First-principles data

Formula  Symmetry  Case  Method  DOS within ~0.2 eV of EF [states/eV per atom]  Average band velocity magnitude at EF [10⁵ m/s]  Spin polarization near the Fermi level [%]  Maximum local spin moment [μB]
Cu3Co  Fm-3m  on the lattice of Cu3Al  WC  1.499  1.805  -76.50  1.583